Relaxed structures from a DFT study of B at the Σ27 (115)[1-10] symmetric tilt grain boundary in fcc Cu

They can include metastable forms and reference structures, such as a clean host or a free molecule. Learned potentials proposed many of the starting structures, and made any amorphous part.

A slab (Cu216), relaxed in r2SCAN with the first 30 atoms held:
216
Lattice="7.5851 0 0 0 13.1378 0 0 0 37.52" pbc="T T F"
Cu 1.266 6.223 17.369
Cu 3.794 6.223 17.369
Cu 6.323 6.223 17.369
Cu 1.266 12.188 17.697
Cu 3.794 12.188 17.697
Cu 6.323 12.188 17.697
Cu 0.002 4.132 17.846
Cu 2.53 4.132 17.846
Cu 5.058 4.132 17.846
Cu 1.266 9.626 17.923
Cu 3.794 9.626 17.923
Cu 6.323 9.626 17.923
Cu 0.002 1.092 18.563
Cu 2.53 1.092 18.563
Cu 5.058 1.092 18.563
Cu 0.002 7.661 18.952
Cu 2.53 7.661 18.952
Cu 5.058 7.661 18.952
Cu 1.266 3.057 19.593
Cu 3.794 3.057 19.593
Cu 6.323 3.057 19.593
Cu 0.002 10.701 19.669
Cu 2.53 10.701 19.669
Cu 5.058 10.701 19.669
Cu 1.266 5.619 19.819
Cu 3.794 5.619 19.819
Cu 6.323 5.619 19.819
Cu 1.266 12.792 20.146
Cu 3.794 12.792 20.146
Cu 6.323 12.792 20.146
Cu 2.511 5.114 6.51
Cu 5.04 5.114 6.511
Cu 7.568 5.113 6.51
Cu 1.25 2.912 6.841
Cu 3.778 2.913 6.841
Cu 6.305 2.913 6.841
Cu 1.251 9.619 7.006
Cu 3.779 9.618 7.006
Cu 6.308 9.618 7.006
Cu 1.248 7.107 7.54
Cu 3.777 7.108 7.54
Cu 6.305 7.107 7.54
Cu 2.509 0.815 7.679
Cu 5.038 0.815 7.679
Cu 7.566 0.816 7.679
Cu 2.515 11.408 8.211
Cu 5.044 11.408 8.211
Cu 7.572 11.408 8.21
Cu 1.246 4.727 8.527
Cu 3.774 4.728 8.528
Cu 6.303 4.727 8.527
Cu 2.516 8.889 8.925
Cu 5.044 8.889 8.925
Cu 7.573 8.889 8.925
Cu 1.244 2.321 9.197
Cu 3.772 2.321 9.198
Cu 6.301 2.321 9.197
Cu 2.513 6.52 9.689
Cu 5.042 6.52 9.689
Cu 7.57 6.52 9.689
Cu 1.251 13.017 9.679
Cu 3.779 13.017 9.68
Cu 6.308 13.018 9.679
Cu 1.255 10.636 10.33
Cu 3.784 10.636 10.33
Cu 6.312 10.637 10.33
Cu 2.513 4.003 10.537
Cu 5.042 4.004 10.537
Cu 7.57 4.003 10.536
Cu 1.254 8.256 11
Cu 3.782 8.256 11
Cu 6.311 8.256 11
Cu 2.515 1.508 11.211
Cu 5.044 1.508 11.211
Cu 7.572 1.508 11.211
Cu 1.255 5.785 11.715
Cu 3.784 5.786 11.715
Cu 6.312 5.785 11.715
Cu 2.521 12.289 11.825
Cu 5.05 12.289 11.825
Cu 7.578 12.289 11.825
Cu 1.256 3.197 12.533
Cu 3.785 3.196 12.533
Cu 6.313 3.197 12.533
Cu 2.524 9.939 12.45
Cu 5.053 9.939 12.45
Cu 7.581 9.939 12.45
Cu 2.525 7.51 13.012
Cu 5.053 7.51 13.012
Cu 7.582 7.51 13.012
Cu 1.257 0.785 13.338
Cu 3.785 0.784 13.338
Cu 6.314 0.785 13.338
Cu 2.526 4.97 13.678
Cu 5.054 4.969 13.678
Cu 7.583 4.97 13.679
Cu 1.263 11.594 13.993
Cu 3.792 11.594 13.993
Cu 6.32 11.594 13.993
Cu 1.265 9.158 14.486
Cu 3.793 9.158 14.486
Cu 6.322 9.158 14.486
Cu 2.526 2.51 14.605
Cu 5.054 2.509 14.605
Cu 7.582 2.51 14.605
Cu 1.267 6.672 14.955
Cu 3.795 6.672 14.955
Cu 6.323 6.673 14.955
Cu 2.525 0.128 15.616
Cu 5.053 0.128 15.616
Cu 7.581 0.128 15.616
Cu 1.265 4.355 15.727
Cu 3.793 4.355 15.727
Cu 6.321 4.355 15.727
Cu 0.001 10.753 16.024
Cu 2.529 10.753 16.024
Cu 5.058 10.753 16.024
Cu 0.005 8.188 16.423
Cu 2.533 8.188 16.423
Cu 5.062 8.188 16.423
Cu 1.263 2.095 16.739
Cu 3.791 2.095 16.739
Cu 6.319 2.095 16.74
Cu 1.263 8.668 20.779
Cu 3.791 8.668 20.779
Cu 6.319 8.668 20.779
Cu 0.006 1.617 21.091
Cu 2.534 1.617 21.091
Cu 5.062 1.617 21.09
Cu 0.001 4.175 21.486
Cu 2.529 4.175 21.486
Cu 5.058 4.175 21.486
Cu 1.265 10.931 21.791
Cu 3.793 10.931 21.791
Cu 6.322 10.931 21.791
Cu 2.523 6.697 21.89
Cu 5.052 6.697 21.89
Cu 7.58 6.697 21.89
Cu 1.268 0.107 22.562
Cu 3.796 0.108 22.562
Cu 6.324 0.107 22.562
Cu 2.526 9.094 22.916
Cu 5.054 9.094 22.916
Cu 7.582 9.094 22.916
Cu 1.267 2.577 23.034
Cu 3.795 2.577 23.034
Cu 6.323 2.577 23.034
Cu 1.263 5.011 23.505
Cu 3.791 5.011 23.505
Cu 6.319 5.011 23.505
Cu -0.001 11.552 23.845
Cu 2.528 11.552 23.845
Cu 5.056 11.552 23.845
Cu 1.256 7.355 24.148
Cu 3.784 7.355 24.148
Cu 6.313 7.355 24.148
Cu 2.526 0.923 24.52
Cu 5.055 0.924 24.52
Cu 7.583 0.924 24.52
Cu 1.258 9.788 24.994
Cu 3.787 9.788 24.994
Cu 6.315 9.789 24.994
Cu 2.526 3.342 25.074
Cu 5.054 3.342 25.074
Cu 7.582 3.342 25.074
Cu 2.52 5.702 25.629
Cu 5.048 5.702 25.629
Cu 7.577 5.702 25.629
Cu 1.257 12.34 25.835
Cu 3.785 12.34 25.835
Cu 6.314 12.34 25.835
Cu 2.517 8.083 26.262
Cu 5.045 8.083 26.262
Cu 7.573 8.083 26.262
Cu 1.255 1.651 26.542
Cu 3.783 1.651 26.542
Cu 6.312 1.651 26.542
Cu 2.515 10.566 27.025
Cu 5.043 10.566 27.025
Cu 7.572 10.566 27.025
Cu 1.255 4.06 27.182
Cu 3.784 4.061 27.183
Cu 6.312 4.061 27.182
Cu 1.249 6.44 27.698
Cu 3.777 6.441 27.698
Cu 6.306 6.441 27.698
Cu 2.515 13.039 27.892
Cu 5.043 13.039 27.891
Cu 7.571 13.039 27.891
Cu 1.248 8.826 28.301
Cu 3.776 8.826 28.301
Cu 6.305 8.827 28.301
Cu 2.515 2.349 28.581
Cu 5.044 2.349 28.582
Cu 7.572 2.349 28.581
Cu 1.248 11.208 29.098
Cu 3.776 11.208 29.098
Cu 6.305 11.208 29.098
Cu 2.514 4.978 29.314
Cu 5.042 4.978 29.314
Cu 7.57 4.978 29.314
Cu 1.248 0.646 29.978
Cu 3.777 0.646 29.978
Cu 6.305 0.646 29.978
Cu 1.254 7.124 30.05
Cu 3.783 7.124 30.05
Cu 6.311 7.124 30.05
Cu 2.514 9.371 30.355
Cu 5.043 9.372 30.356
Cu 7.571 9.371 30.355
Cu 1.251 3.171 30.469
Cu 3.779 3.171 30.469
Cu 6.307 3.171 30.469
Cu 2.511 11.901 31.021
Cu 5.039 11.901 31.021
Cu 7.567 11.901 31.021
